hafnium tin carbide MAX phase was studied in DFT (PBEsol), where its volume equals 16.9 Å³/atom.